When MgHfF6 (R-3) is calculated with r2SCAN meta-GGA, the net magnetic moment is 0.00 μB per atom.
We ran r2SCAN+U+rVV10 on CuMg(OH)4 (P-1, No. 2) and found that its net magnetic moment is 0.00 μB per atom.
When Sc8Hf2N9 (R-3m, No. 166) is calculated with r2SCAN meta-GGA, the net magnetic moment is 0.00 μB per atom.
When α-Al2S3 (P61) is calculated with HSEsol, the net magnetic moment is 0.00 μB per atom.
We ran r2SCAN meta-GGA on Ba2La6Ni8Sn15Sb (Pmm2, No. 25) and found that its net magnetic moment is 0.00 μB per atom.
We ran r2SCAN+rVV10 on BaY2F8 (BYF) (C2/m, No. 12) and found that its net magnetic moment is 0.00 μB per atom.
When NaSiSe2 (P2/c, No. 13) is calculated with r2SCAN meta-GGA, the net magnetic moment is 0.00 μB per atom.
We ran r2SCAN meta-GGA on Mn2Fe3Ge3 (Cmcm, No. 63) (remark: the magnetic order is undecided) and found that its net magnetic moment is 1.67 μB per atom.
When tetragonal barium peroxide (I4/mmm, No. 139) is calculated with r2SCAN+U+rVV10, the net magnetic moment is 0.00 μB per atom.
We ran HSE06+D3 on Bi4Hf3S12 (C2/m, No. 12) and found that its net magnetic moment is 0.00 μB per atom.
When LiCuZnSiS4 (Pc) is calculated with r2SCAN meta-GGA, the net magnetic moment is 0.00 μB per atom.
When Sr2InO3Cl (P4/nmm, No. 129) is calculated with r2SCAN+rVV10, the net magnetic moment is 0.00 μB per atom.